{"formula": "H-decorated O vacancy near the interface of amorphous Al2O3 on amorphous InGa3Zn2O8", "case": "4.9 angstroms inside the InGa3Zn2O8 (amorphous) from interface 1", "xc": "HISS", "remark": "one site in one model; shallow levels aren't counted; the passivant doesn't stay bonded at the defect; includes a wider rearrangement of the stack; its depth differs with its charge", "stable charge with the Fermi level at the VBM of amorphous InGa3Zn2O8 [e]": 3, "stable charge with the Fermi level at the CBM of amorphous InGa3Zn2O8 [e]": 1}
{"formula": "an O vacancy with added NH near the interface of amorphous HfO2 on amorphous InGa3Zn2O8", "case": "0.2 Å into the amorphous HfO2 from interface 1", "xc": "HSE06", "remark": "one site in one model; shallow levels aren't counted; the passivant doesn't stay bonded at the defect; includes a wider rearrangement of the stack", "stable charge with the Fermi level at the VBM of amorphous InGa3Zn2O8 [e]": 4, "stable charge with the Fermi level at the CBM of amorphous InGa3Zn2O8 [e]": 0.00}